{"compound": "SiI3OC(CH3)(CHC(CH3)(O))(ads) → acac(ads) + SiI3(ads) on NiSi(010) with Ni/Si termination (axes b < a < c)", "system": "acac: acetylacetonate", "method": "harmonic transition-state theory on r2SCAN+rVV10//rev-vdW-DF2", "remark": "the same calculation in rev-vdW-DF2 missed its lab check on barriers; it probably has a faster way to split; only an estimate, as no saddle converged", "log10 of the reactive sticking probability at 300 °C": 0.0}
{"compound": "bixbyite yttrium oxide", "system": "yttrium-site antimony, charge -3, spin 1/2, on the Y site with 6 O at a mean 2.28 Å, about C2 symmetry, nucleus: Y with 6 O at 2.18 to 2.37 Å, 3.29 Å from the atom with the most spin, mean of 2 alike", "method": "r2SCAN on HSE06 geometries", "remark": "this charge is never the stable one", "local spin population from Voronoi analysis [electrons]": 0.031}
{"compound": "zinc blende GaN with Mg on 12.5% of the cation sites and W on 4.17% of the cation sites", "system": "stress-free, one quasi-random Ga40Mg6W2N48 cell", "method": "r2SCAN+rVV10", "effective coordination number of gallium": 3.9, "mean bond length at Ga sites [Å]": 1.945, "effective coordination number of magnesium": 3.9, "mean bond length at Mg sites [Å]": 2.035, "effective coordination number of tungsten": 4.0, "mean bond length at W sites [Å]": 1.872}
{"compound": "B adatom on Fe(100)", "method": "RPBE", "remark": "the same calculation in r2SCAN+rVV10 missed its lab check on barriers", "lowest hopping diffusion barrier [eV]": 1.323}
{"compound": "amorphous In-Zn oxide (In:Zn = 2:1)", "system": "O atom (bonded to 4 In; 3.67 Å from the defect) at interstitial H (charge -1; as a hydroxyl; nearest metals In at 2.4 Å, In at 2.7 Å, In at 2.7 Å, In at 3.3 Å and In at 3.4 Å)", "method": "r2SCAN", "remark": "not checked against measurements; a learned potential made the glass; it may ionize in a larger cell; metals trap two of the electrons, and in HSE06 such forms are almost never as stable as charge +1; without the cell's charged background, about 0.2 eV higher per unit of positive charge; with the core hole its sign may differ", "ΔE_B(O 1s, initial state) with respect to the pristine-film O average [eV]": -0.13, "initial-state O 1s core-level binding energy shift relative to the same atom in the defect-free structure [eV]": 0.07}
{"compound": "wurtzite AlN", "space_group": "P63mc", "system": "Si on Al's site next to a vacancy of Al, charge +1, spin 3/2, about C1 symmetry, nucleus: Si with 4 N at 1.70 to 1.79 Å, part of the defect, 5.02 Å from the atom with the most spin", "method": "HSE06", "remark": "the ground state is unsure; the isotropic part lacks core polarization", "²⁹Si HFC A_xx (principal value of smallest magnitude) [MHz]": 2.20, "intermediate-magnitude principal value of the ²⁹Si hyperfine tensor [MHz]": 2.68, "²⁹Si HF tensor principal value A_ii (largest in magnitude) [MHz]": 2.71}
{"compound": "HfZrO4", "space_group": "P21", "system": "Sr on Hf's site, an ordered alloy", "method": "r2SCAN with HSE06 band edges", "remark": "a further charge may be stable", "max. stable charge state q [e]": 0.00, "q_min (lowest stable charge state) [e]": -2}
{"compound": "clean Ir(111)", "system": "surface Ir atom (bonded to 9 Ir, and to Mo of the adsorbate; 0.1 Å above the adsorbate-free surface's top heavy atom) beside the adsorbed product of the step MoO2Cl2 → MoOCl2* + O*, coverage 0.98 × 10¹⁴ cm⁻²", "method": "r2SCAN on r2SCAN+rVV10 geometries", "remark": "the product may have lower forms", "Q_Bader of Ir (ground state) [e]": -0.26, "Bader atomic charge q(Ir) in the core-hole final state, hole charge counted [e]": -0.40}
{"compound": "adsorbed SiH2CH3 on tetragonal MoSi2(112) (Si termination, Si precoverage 16.9 nm⁻²)", "system": "A = 1.24 nm²", "method": "optB88-vdW//rev-vdW-DF2", "remark": "the same calculation in rev-vdW-DF2 missed its lab check on clean surfaces; the surface itself rearranges; the layer rearranges into a lower form than its reference", "formation energy w.r.t. CH4(g) + SiH4(g) + H2(g) [eV]": -0.74, "change in adsorption energy relative to the clean surface (positive = weaker binding) [eV]": -0.08}
{"compound": "gas-phase dissociative electron attachment e⁻ + AlMe3(thf) → AlMe2(thf) + CH3⁻", "system": "thf: tetrahydrofuran", "method": "CCSD(T)//ωB97X-D3(BJ)", "remark": "not checked against measurements", "thermodynamic threshold energy at 0 K [eV]": 3.62}
{"compound": "C-type dysprosium oxide", "system": "dysprosium-site iron, Wyckoff 8a site, 6-fold coordinated by O, mean neighbour distance 2.28 Å", "method": "r2SCAN", "nearest-neighbour Fe–O distance, charge state -2 [Å]": 1.95, "off-center distance of the Fe dopant, charge state -2 [Å]": 1.01}
{"compound": "shorted metal-ferroelectric-metal structure of Pca2_1 HfO2(001) with Mo(110) as top and bottom electrodes", "system": "t = 10 cation planes, bcc Mo electrode adopting the film lattice, abrupt interfaces, monodomain, P counted from cubic fluorite, cation planes counted from the interface P points away from", "method": "r2SCAN+rVV10", "remark": "not checked against measurements", "electronic density of states D(E_F) in cation layer 7 [per eV per cation]": 4.6e-05, "electronic density of states D(E_F) in cation layer 8 [per eV per cation]": 0.00068, "electronic density of states D(E_F) in cation layer 9 [per eV per cation]": 0.0079, "electronic density of states D(E_F) in cation layer 10 [per eV per cation]": 0.19}
{"compound": "defect complex of C_O and H near the interface of amorphous Al2O3 on amorphous In3GaZn2O8", "system": "in the amorphous In3GaZn2O8, 2.3 Å away from interface 1", "method": "r2SCAN", "remark": "one site in one model; shallow levels aren't counted; the passivant doesn't stay bonded at the defect; includes a wider rearrangement of the stack; its depth differs with its charge", "equilibrium charge state over the entire bandgap of amorphous In3GaZn2O8 [e]": 7}
{"compound": "(10-10) facet of β-Si3N4, bare before replacement of 2 N by 3 O at 3.0 nm⁻²", "system": "recoil ejection of SiO from the surface, outward-normal kick to the whole SiO group incl. shared ligands, 2 Si-N, 1 Si-O and 1 O-Si bonds to the surface, Si 0.88 Å below the highest atom, 1.32 nm² cell, 0 K, one trajectory, 13.9 eV recoil, departing fragment = kicked atoms plus ligands that stayed on them, minus any that broke away", "method": "r2SCAN molecular dynamics", "height of the departing fragment above its starting position at 118.66 fs [Å]": 3.54}
{"compound": "(2×1) phase of H-covered Ge(001)", "system": "reaction GaCH3(g) + H* → GaH(CH3)* (insertion in a surface bond) at a surface Sn atom next to Ge, surface supercell of 2.56 nm²", "method": "HSE06-D3(BJ)//r2SCAN+rVV10", "remark": "not checked against measurements", "activation barrier relative to the adsorbed state [eV]": 0.43, "E_TS − E(separated reactants) [eV]": -0.15, "ΔE‡_rev [eV]": 1.52}
{"compound": "OH adsorbed on Rh(111) precovered with 3.0 PF3 per nm²", "system": "1.01 nm² cell", "method": "rev-vdW-DF2", "smallest bond length between O of the adsorbate and Rh of the surface [Å]": 2.13, "O-H bond length of the adsorbed species [Å]": 0.97}
{"compound": "Al at the Ru(0001)/bilayer graphene coincidence interface", "system": "a single solute atom per 0.82 nm², 13:16 in-plane cell ratio, misoriented by 13.9°, graphene strained -1%/-1%", "method": "r2SCAN+rVV10", "remark": "the same calculation in r2SCAN missed its lab check; an idealized interface, with no sites tried inside the graphene", "change in ideal cleavage energy per impurity atom with the impurity staying on graphene (Rice–Wang, negative if weakening) [eV]": 4.28, "ΔW_sep (per unit area, solute on graphene fracture surface) [J/m^2]": 0.84}
{"compound": "rock-salt magnesium oxide", "system": "complex of a missing oxygen atom and magnesium-site boron, +2 charge state, S = 1/2, symmetry close to Cs", "method": "DD-PBE0 on HSE06 geometries", "sum of B atomic spin populations [electrons]": 0.02, "sum of Mg atomic spin populations [electrons]": 0.74, "sum of O atomic spin populations [electrons]": 0.24}
{"compound": "beta-gallium oxide", "system": "complex of a missing oxygen atom and gallium-site calcium, charge 0, spin 1/2, on the O site with 3 Ga at a mean 1.91 Å and the Ga site with 6 O at a mean 2.00 Å, about C1 symmetry, nucleus: O with 3 Ga at 1.86 to 1.92 Å, 3.5 Å from the atom with the most spin", "method": "DD-PBE0 on HSE06 geometries", "remark": "this charge is never the stable one", "isotropic part of the ¹⁷O hyperfine tensor [MHz]": -17.0, "¹⁷O dipolar hyperfine coupling T (A∥ = a_iso + 2T) [MHz]": -2.09, "e²qQ/h for ¹⁷O [MHz]": 7.04, "local spin population from Voronoi analysis [electrons]": 0.020}
{"compound": "one Cs atom on free-standing monolayer 1H-MoS2 with O in place of both S atoms of one column", "system": "where it lands, in a periodic sheet of 81 atoms", "method": "r2SCAN+rVV10", "remark": "the spin state depends on the k-mesh", "highest occupied level relative to vacuum on the atom side [eV]": -3.54, "E_LUMO − E_vac (atom side) [eV]": -3.46}
{"compound": "a-InGaZnO4 model prepared by cooling at 270 K/ps", "system": "Zn atom (bonded to 4 O; 3.30 Å from the defect) at an O vacancy with one H 2.3 Å away (charge -1; as H on metal; the missing O was bonded to 2 In and 2 Zn; the metals nearest to the vacant site are Zn at 1.6 Å, In at 1.8 Å, Zn at 1.9 Å, In at 2.3 Å and Ga at 3.4 Å)", "method": "HSE06 on r2SCAN geometries", "remark": "such values missed their lab check; a learned potential made the glass; it may ionize in a larger cell; metals trap two of the electrons, and in HSE06 such forms are almost never as stable as charge +1", "C_Q(⁶⁷Zn) [MHz]": 24.1}
{"compound": "gaseous NI", "system": "name: nitrogen monoiodide", "method": "binary-encounter-Bethe (BEB) theory on G0W0 levels//ωB97X-D3(BJ)", "remark": "not checked against measurements", "peak position of the electron-impact ionization cross section [eV]": 64}
{"compound": "amorphous In-Ga-Zn oxide (In:Ga:Zn = 1:3:6)", "system": "O atom (bonded to 1 In, 1 Ga and 1 Zn at 1.85 to 2.01 Å), defect-free, quenched sample 7", "method": "r2SCAN with semicore states", "remark": "such values missed their lab check; a learned potential made the glass", "¹⁷O C_Q [MHz]": 5.06}
{"compound": "Si diffusion along the Σ19 (116)[1-10] symmetric tilt grain boundary in bcc W", "method": "PBEsol", "remark": "the same calculation in r2SCAN missed its lab check; may depend on the cell's width", "activation energy in the easiest direction minus the bulk value [eV]": -3.38, "difference between grain-boundary and bulk activation energies plus segregation energy (lowest-barrier direction) [eV]": -5.45}
{"compound": "amorphous WO3 network", "system": "reaction W-O + HBr → W-Br + H-O of one molecule with one W-O bond, at a representative 1.91 Å W–O bond, attacked W coordinated by 5 O, leaving O by 2 W, W–O–W angle 108°, before adsorption of the molecule", "method": "r2SCAN+rVV10", "remark": "a learned potential made the glass; its cells are open ones, with large voids", "Bader atomic charge Q of the attacked tungsten centre [e]": 2.99, "Bader charge on the leaving O atom [e]": -1.05}
{"compound": "AlP (F-43m) with 6.25% of the Al atoms replaced by Cd (1.5×10²¹ cm⁻³)", "system": "periodic neutral impurities, r2SCAN lattice of the undoped host, spin-orbit coupling neglected", "method": "HSE06 on r2SCAN geometries", "remark": "not checked against measurements", "hole–dopant coupling strength (RMS matrix element × cell volume, Δk = 0.81 Å⁻¹, 0.16 eV from the VBM) [eV Å³]": 120}
{"compound": "interstitial O in amorphous In-Ga-Zn-O with an In:Ga:Zn atomic ratio of 3:1:1", "system": "site whose q = 0 relaxed structure is a peroxide, cation distances 1.99 Å (Zn) and 2.18 Å (In) for one O, 2.15, 2.24 and 2.64 Å (all In) for the other", "method": "HSE06 (relaxed in HSE06)", "remark": "a learned potential made the glass; not checked against measurements, and a related check on crystals missed; one site in one model; includes a lasting rearrangement of the glass", "effective electron correlation energy (U) [eV]": -1.05}
{"compound": "N/rutile-GeO2(110) (clean surface)", "system": "coverage of 0.93 × 10¹⁴ cm⁻²", "method": "rev-vdW-DF2//r2SCAN+rVV10", "remark": "not checked against measurements; depends on the slab's thickness", "E_ads (negative for stable adsorption) [eV]": -1.48, "ΔE_ads relative to ½ N2(g) [eV]": 3.68}
{"compound": "Hf(NMe2)4 adsorbed on Ge(111), with one H on each top Ge atom", "system": "0.80 intact molecules per nm²", "method": "HSE06-D3//r2SCAN+rVV10", "remark": "not checked against measurements", "E_ads (negative for stable adsorption) [eV]": -0.78}
{"compound": "alpha-alumina", "system": "complex of interstitial hydrogen and aluminum-site hafnium, total magnetic moment 0 μB for q = +2 and 1 μB for q = +1, metastable configuration at q = +1", "method": "r2SCAN", "remark": "one charge is never the lowest (negative U); the pair isn't bound at some charges", "generalised configuration coordinate offset ΔQ between the +2 and +1 charge states [amu^½ Å]": 1.27, "ΔR_max between charge states +2 and +1 [Å]": 0.11}
{"compound": "amorphous In-Ga oxide (In:Ga = 2:1)", "system": "12 O atoms (those within 4 Å of the defect) at interstitial H (charge -1; as H on metal; nearest metals In at 1.9 Å, In at 1.9 Å, Ga at 2.3 Å, In at 3.2 Å and Ga at 3.3 Å)", "method": "r2SCAN", "remark": "not checked against measurements; a learned potential made the glass; usually not the lowest form at this charge; without the cell's charged background, about 0.2 eV higher per unit of positive charge", "mean O 1s binding energy shift in the initial-state approximation, relative to the same atoms without the defect [eV]": -0.06}
{"compound": "interstitial Fe near the interface of SiO2 on Si(001) (model 2)", "system": "1.5 Å into the Si from interface 1, bonded to 4 O at charge +2, bonded to 6 Si at charge -2", "method": "HSE06", "remark": "one site in one model; includes a wider rearrangement of the stack; the defect moves or rebonds away from this site; a charge may be bound only by the small cell; includes rebonding", "vertical CTL (0 → +1) referenced to the Si VBM [eV]": 0.43, "reorganization energy in the final charge state, q = 0 → +1 [eV]": 0.65, "mass-weighted structural difference between the equilibrium geometries in charge states +1 and 0 [amu^½ Å]": 16.4}